First-principles data

- AlH(CH3)2 on aluminum-terminated γ-TiAl(110) with a pre-existing chlorine coverage of 8.8 atoms per nm², 1.37 nm² surface supercell: RPBE//rev-vdW-DF2 (remark: the same calculation in rev-vdW-DF2 missed its lab check on clean surfaces; the surface itself rearranges; the layer rearranges into a lower form than its reference; it may split as it lands; the layer has a lower arrangement that the search missed; the search may have missed a lower arrangement of the layer; may include a further rebuilding of the surface; the layer is metastable) chemisorption or physisorption energy (negative if bound) -0.66 eV
- 1,3-cyclohexadiene on PF3-precovered Ir(111), 2.9 PF3 per nm², 1.03 nm² cell, chd: 1,3-cyclohexadiene: r2SCAN+rVV10//rev-vdW-DF2 (remark: the same calculation in rev-vdW-DF2 missed its lab check on clean surfaces) chemisorption or physisorption energy (negative if bound) -2.72 eV, adsorption energy penalty vs. the clean surface (positive = weaker binding) 0.24 eV
- RuCp2 adsorbed on Ge(111), with one Cl on each top Ge atom, intact molecule, surface coverage 0.80 nm^-2: r2SCAN+rVV10 (remark: not checked against measurements; the gap nearly closes, so it's sensitive to the cell and method) E_slab+ads − E_slab − E_ads,free -0.48 eV
- RuO4 adsorbed on the hydroxylated monoclinic HfO2 (001) surface (7.6 bridging OH/nm²), intact molecule, surface coverage 0.95 nm^-2: RPA+rSE@PBEsol//r2SCAN+rVV10 (remark: not checked against measurements) E_slab+ads − E_slab − E_ads,free -0.84 eV
- SiHCl3 adsorbate on the silicon-terminated (10-12) face of NbSi2 already covered by 13.7 additional silicon atoms per square nanometer, 1.53 nm² surface supercell: r2SCAN+rVV10//rev-vdW-DF2 (remark: the same calculation in rev-vdW-DF2 missed its lab check on clean surfaces; the layer has a lower arrangement that the search missed) chemisorption or physisorption energy (negative if bound) -0.48 eV
- Ni(PF3)4 adsorbed on Ni/Si-terminated NiSi(111) precovered with 3.9 I per nm², 1.54 nm² cell: optB88-vdW//rev-vdW-DF2 (remark: the same calculation in rev-vdW-DF2 missed its lab check on clean surfaces) chemisorption or physisorption energy (negative if bound) -0.79 eV, adsorption energy penalty vs. the clean surface (positive = weaker binding) -0.05 eV
- aniline adsorbed on β-Si3N4(0001) with 6.0 Cl and 6.0 NH per nm², intact molecule, surface coverage 0.67 nm^-2: r2SCAN+rVV10 (remark: not checked against measurements) E_slab+ads − E_slab − E_ads,free -0.41 eV
- TaF5 on Al-terminated Al3Ta(110) with 15.1 F atoms per nm² preadsorbed, 1.4 nm² surface supercell: r2SCAN+rVV10//rev-vdW-DF2 (remark: the same calculation in rev-vdW-DF2 missed its lab check on clean surfaces; the surface itself rearranges; the layer rearranges into a lower form than its reference; an adsorbed state may be short-lived; the layer has a lower arrangement that the search missed; the search may have missed a lower arrangement of the layer; may include a further rebuilding of the surface) chemisorption or physisorption energy (negative if bound) -0.37 eV
- SiHCl3 adsorbed on Si-terminated NiSi2(111) precovered with 1.7 PF3 per nm², 1.15 nm² cell: optB88-vdW//rev-vdW-DF2 (remark: the same calculation in rev-vdW-DF2 missed its lab check on clean surfaces) chemisorption or physisorption energy (negative if bound) -0.59 eV, adsorption energy penalty vs. the clean surface (positive = weaker binding) -0.09 eV
- clean In0.5Ga0.5As(110) with adsorbed NF3, intact molecule, surface coverage 0.69 nm^-2: HSE06-D3//r2SCAN+rVV10 (remark: the same calculation in r2SCAN+rVV10 missed its lab check; the alloy is an ordered stand-in; at best metastable, as a reacted form is lower in r2SCAN+rVV10) E_slab+ads − E_slab − E_ads,free -0.21 eV
- N2H4 on unpassivated, bare Al(111), intact molecule, surface coverage 0.91 nm^-2: vdW-DF2 (remark: the same calculation in r2SCAN+rVV10 missed its lab check) E_slab+ads − E_slab − E_ads,free -0.59 eV
- OH adsorbed on fluorinated hexagonal La2O3(0001), with 15.0 F per nm², coverage 0.83 per nm², intact: rev-vdW-DF2//r2SCAN+rVV10 (remark: not checked against measurements; one of several forms of this termination; the surface is metastable, as it has a lower form; a bond of the surface opens) E_slab+ads − E_slab − E_ads,free -1.70 eV
- adsorbed Al(CH3)3 on the aluminum-terminated (100) surface of RuAl already bearing 11.2 CO per square nanometer, 1.07 nm² surface supercell: r2SCAN+rVV10//rev-vdW-DF2 (remark: the same calculation in rev-vdW-DF2 missed its lab check on clean surfaces; it may split as it lands) chemisorption or physisorption energy (negative if bound) -0.32 eV
- Ti(CH3)Cl3 on Al-terminated Al3Ti(110) with 17.1 H atoms per nm² preadsorbed, 1.4 nm² surface supercell: rev-vdW-DF2 (remark: this method missed its lab check on clean surfaces; the search may have missed a lower arrangement of the layer) chemisorption or physisorption energy (negative if bound) -1.00 eV
- Al(N(CH3)2)(CH3)2 adsorbed on the Al-terminated (110) surface of D0₂₃ ZrAl3: rev-vdW-DF2 (remark: this method missed its lab check; some starts fell apart, so it may be short-lived) chemisorption or physisorption energy (negative if bound) -1.98 eV, E_form using solid Al and CH4, NH3 and H2 gases as references 0.86 eV
- AlHI2 adsorbed on Al/Cu-terminated η2-CuAl(001) (axes b < c < a): RPBE//rev-vdW-DF2 (remark: the same calculation in rev-vdW-DF2 missed its lab check) chemisorption or physisorption energy (negative if bound) -1.50 eV, formation energy relative to Al(s), HI(g) and H2(g) -2.94 eV